Computed values

| Crystal | Functional | Remark | Calculated insulator gap [eV] |
|---|---|---|---|
| a-Mg0.6Hf0.4O1.4 on top of MoS2 monolayer | dielectric-dependent PBE0 | a learned potential made the glass; this method failed its lab check | 6.211 |
| amorphous Zr0.9Mg0.1O1.9 on monolayer MoS2 | dielectric-dependent PBE0 | a learned potential made the glass; this method failed its lab check | 5.519 |
| amorphous La0.7Al0.3O1.5 on SiGe | dielectric-dependent PBE0 | a learned potential made the glass; this method failed its lab check | 5.506 |
| amorphous Al0.5Ti0.5O1.5N0.17 on 4H-SiC | dielectric-dependent PBE0 | a learned potential made the glass | 4.871 |
| a-Ho0.7Ti0.3O1.2N0.3 on top of GaN | dielectric-dependent PBE0 | a learned potential made the glass; 4f levels left out | 4.286 |
| a-Zr0.6Ba0.4O1.6 on top of 4H-SiC | dielectric-dependent PBE0 | a learned potential made the glass | 5.765 |
| a-La0.9Ba0.1O1.45 on top of 4H-SiC | dielectric-dependent PBE0 | a learned potential made the glass | 4.942 |
| amorphous Be0.7Ta0.3O0.88N0.38 on 4H-SiC | dielectric-dependent PBE0 | a learned potential made the glass | 4.705 |
| a-B0.5Ba0.5O0.91N0.23 on top of GaN | dielectric-dependent PBE0 | a learned potential made the glass | 5.323 |
| a-Zr0.8Sc0.2O1.9 on top of GaN | dielectric-dependent PBE0 | a learned potential made the glass | 5.724 |
| amorphous Be0.8Ti0.2O1.2 on 4H-SiC | dielectric-dependent PBE0 | a learned potential made the glass | 6.125 |
| a-Al0.6Be0.4O1.3 on top of 4H-SiC | dielectric-dependent PBE0 | a learned potential made the glass | 7.649 |